First-principles data

Task: estimate the r²SCAN result for lanthanum(III) molybdate (C2/c, No. 15).
Answer: mean phonon frequency (La) 127 cm-1, mean phonon frequency (Mo) 284 cm-1 and mean phonon frequency (O) 427 cm-1

Task: estimate the r²SCAN result for O6P2Rb2Sr (C2/m, No. 12).
Answer: mean phonon frequency (Rb) 82 cm-1, mean phonon frequency (Sr) 148 cm-1, mean phonon frequency (P) 600 cm-1 and mean phonon frequency (O) 447 cm-1

Task: estimate the r²SCAN result for As2O7SrZn (P2_1/c, No. 14).
Answer: mean phonon frequency (Sr) 126 cm-1, mean phonon frequency (Zn) 176 cm-1, mean phonon frequency (As) 328 cm-1 and mean phonon frequency (O) 461 cm-1

Task: estimate the r2SCAN+rVV10 result for BaHfSe3 (P-1, No. 2).
Answer: mean phonon frequency 113 cm-1, Debye temperature of the mean phonon frequency 217 K, widest phonon gap 0 cm-1, zero point energy 21.1 meV/atom and isochoric specific heat at 298 K 0.219 J/(g K)

Task: estimate the r²SCAN result for GdMo4Na5O16 (I4_1/a, No. 88).
Answer: mean phonon frequency (Na) 182 cm-1, mean phonon frequency (Gd) 131 cm-1, mean phonon frequency (Mo) 289 cm-1 and mean phonon frequency (O) 435 cm-1

Task: estimate the r2SCAN+U result for CoIn2O4 (Fd-3m).
Answer: mean phonon frequency (Co) 192 cm-1, mean phonon frequency (In) 179 cm-1 and mean phonon frequency (O) 426 cm-1

Q: What does r²SCAN give for NiSi2 (Fm-3m)?
A: The mean phonon frequency (Ni) is 225 cm-1 and the mean phonon frequency (Si) is 313 cm-1.

Q: What does r2SCAN+rVV10 give for CuLiSe4Tl2 (I-4, No. 82)?
A: The mean phonon frequency (Li) is 338 cm-1, the mean phonon frequency (Tl) is 76 cm-1, the mean phonon frequency (Cu) is 122 cm-1 and the mean phonon frequency (Se) is 139 cm-1.

Q: What does r²SCAN give for F6NaRhTl2 (Fm-3m, No. 225)?
A: The mean phonon frequency (Na) is 214 cm-1, the mean phonon frequency (Tl) is 46 cm-1, the mean phonon frequency (Rh) is 252 cm-1 and the mean phonon frequency (F) is 264 cm-1.

Task: estimate the r²SCAN result for Rb2Si4O9 (P63/m).
Answer: mean phonon frequency (Rb) 96 cm-1, mean phonon frequency (Si) 573 cm-1 and mean phonon frequency (O) 532 cm-1

Q: What does r2SCAN+rVV10 give for CaSr5Te6 (C2/m, No. 12)?
A: The mean phonon frequency (Sr) is 108 cm-1, the mean phonon frequency (Ca) is 145 cm-1 and the mean phonon frequency (Te) is 90 cm-1.

Q: What does r2SCAN+U give for BaFeO6Rh (P312, No. 149)?
A: The mean phonon frequency (Ba) is 89 cm-1, the mean phonon frequency (Fe) is 319 cm-1, the mean phonon frequency (Rh) is 258 cm-1 and the mean phonon frequency (O) is 419 cm-1.

Q: What does r²SCAN give for Zr(SeO3)2 (P21/c)?
A: The mean phonon frequency (Zr) is 219 cm-1, the mean phonon frequency (Se) is 258 cm-1 and the mean phonon frequency (O) is 419 cm-1.

Task: estimate the r²SCAN result for Cu2CdSiSe3S (Cm).
Answer: mean phonon frequency (Cu) 113 cm-1, mean phonon frequency (Cd) 95 cm-1, mean phonon frequency (Si) 355 cm-1, mean phonon frequency (Se) 160 cm-1 and mean phonon frequency (S) 272 cm-1

Q: What does r²SCAN give for Sc2Fe3Si (P63/mmc)?
A: The mean phonon frequency is 224 cm-1, the Debye temperature of the mean phonon frequency is 430 K, the widest phonon gap is 48 cm-1, the zero point energy is 41.7 meV/atom and the isochoric specific heat at 298 K is 0.474 J/(g K).

Task: estimate the r²SCAN result for calcite LuBO3 (R-3c).
Answer: mean phonon frequency (Lu) 127 cm-1, mean phonon frequency (B) 899 cm-1 and mean phonon frequency (O) 496 cm-1

Q: What does r²SCAN give for BiGaPt2Zr2 (I-42d, No. 122)?
A: The mean phonon frequency (Zr) is 180 cm-1, the mean phonon frequency (Pt) is 116 cm-1, the mean phonon frequency (Ga) is 156 cm-1 and the mean phonon frequency (Bi) is 112 cm-1.

Task: estimate the r²SCAN result for B4BaO12Y3 (R32, No. 155).
Answer: mean phonon frequency (Ba) 91 cm-1, mean phonon frequency (Y) 160 cm-1, mean phonon frequency (B) 854 cm-1 and mean phonon frequency (O) 444 cm-1

Q: What does r²SCAN give for AgInS4Zn2 (I-42m, No. 121)?
A: The mean phonon frequency (Ag) is 74 cm-1, the mean phonon frequency (Zn) is 141 cm-1, the mean phonon frequency (In) is 127 cm-1 and the mean phonon frequency (S) is 262 cm-1.

Task: estimate the r2SCAN+rVV10 result for BaGa2Te4 (P4/nbm).
Answer: mean phonon frequency (Ba) 76 cm-1, mean phonon frequency (Ga) 160 cm-1 and mean phonon frequency (Te) 99 cm-1

Q: What does r²SCAN give for B1 dysprosium monoarsenide?
A: The mean phonon frequency (Dy) is 107 cm-1 and the mean phonon frequency (As) is 164 cm-1.

Task: estimate the r²SCAN result for LaNi2P2 (I4/mmm, No. 139).
Answer: mean phonon frequency (La) 110 cm-1, mean phonon frequency (Ni) 160 cm-1 and mean phonon frequency (P) 268 cm-1

Task: estimate the r²SCAN result for CsF6Re (R-3, No. 148).
Answer: mean phonon frequency (Cs) 57 cm-1, mean phonon frequency (Re) 181 cm-1 and mean phonon frequency (F) 296 cm-1

Q: What does r2SCAN+U give for CaMg14NiO16 (Pmmm, No. 47)?
A: The mean phonon frequency (Ca) is 328 cm-1, the mean phonon frequency (Mg) is 337 cm-1, the mean phonon frequency (Ni) is 234 cm-1 and the mean phonon frequency (O) is 436 cm-1.